Calculated properties

DFT-LDA gives Sb substituting for Se (site 1 of 6) in a sheet of WMo4S4Se6 (1 in 12) (remark: doubtful) a workfunction of 5.8 eV.
r2SCAN meta-GGA predicts that Rh3Cu4(110) surface [No. 139] (d_slab = 3.8 Å) has a workfunction of 5.0 eV.